{"formula": "Sc2Ir2GaAl3", "sg": "Cm", "xc": "r2SCAN", "R at λ = 450 nm [%]": 45, "R at λ = 550 nm [%]": 53, "R at λ = 633 nm [%]": 55, "R at λ = 650 nm [%]": 56}
{"formula": "SnGa3Zn2", "sg": "Cmcm, No. 63", "xc": "r2SCAN", "⟨V_Bader⟩(Zn) [Å³]": 15.5, "⟨V_Bader⟩(Ga) [Å³]": 18.4, "⟨V_Bader⟩(Sn) [Å³]": 24.7}
{"formula": "InZnNiZr", "sg": "F-43m, No. 216", "xc": "r2SCAN", "incompressibility [GPa]": 129}
{"formula": "C6H4N2O10Zn", "sg": "C2/c, No. 15", "xc": "r²SCAN+rVV10", "mh at 6° to [001] [m_e]": 4.9, "effective mass of holes in the b direction [m_e]": 7.1, "hole effective mass at 6° from the normal to the bc plane [m_e]": 17}
{"formula": "L12 NiFe3", "xc": "r2SCAN", "minimum Fe–Fe interatomic distance [angstrom]": 2.55, "distance between the nearest iron and nickel atoms [angstrom]": 2.55}
{"formula": "SnPdGdLi", "sg": "F-43m, No. 216", "xc": "r2SCAN", "V/N [Å³ per atom]": 19.3}
{"formula": "Ag4PtMg5", "sg": "P4/mmm, No. 123", "xc": "r2SCAN", "worst-axis ρ0λ [×10⁻¹⁶ Ω m²]": 12.1}
{"formula": "C24H16Cd2N14O6", "sg": "P-1", "xc": "r²SCAN+rVV10", "stiffness coefficient c11 [GPa]": 32.3, "stiffness coefficient c12 [GPa]": 14.8, "stiffness coefficient c13 [GPa]": 10.2, "stiffness coefficient c22 [GPa]": 33.7, "stiffness coefficient c23 [GPa]": 6.3, "stiffness coefficient c33 [GPa]": 28.9}